{"compound": "Mg2In2SeS4", "space_group": "P-3m1", "system": "evaluated at temperature T = 600 K", "method": "r2SCAN+rVV10", "100 × F_cubic/F_harmonic at classical thermal displacements": 29, "Γ_4ph as a percentage of Γ_total for heat-carrying phonons": 19, "percentage contribution of tunneling to thermal conductivity": 8}
{"compound": "Pb2Ti4O9F2", "space_group": "C2/m", "system": "evaluated at temperature T = 300 K", "method": "r2SCAN", "100 × F_cubic/F_harmonic at classical thermal displacements": 15, "Γ_4ph as a percentage of Γ_total for heat-carrying phonons": 15, "percentage contribution of tunneling to thermal conductivity": 40}